HgCd3SnTe6 (space group Cc)
functional: DFT-HSE06
calculated least direct gap: 0.64 eV
density: 6.04 g/cm³

Y5RhAu9 (space group I4)
functional: DFT-r2SCAN
bulk modulus: 107 GPa